Computed values

* I₂RbTl in R3̄m: PET-OMAD-S (machine-learned potential) Voigt–Reuss–Hill shear modulus 5.47 GPa, VRH Young's modulus 14.50 GPa, isotropic Poisson ratio (VRH) 0.325, polycrystalline longitudinal sound velocity 2.034 km/s, transverse sound velocity v_t of the polycrystalline aggregate 1.037 km/s, Θ_D (elastic) 97.73 K
* InGaAl2O6 in C2/c, (001) surface, 7.8 Å film: DFT-PBEsol surface energy σ 1.4 J/m^2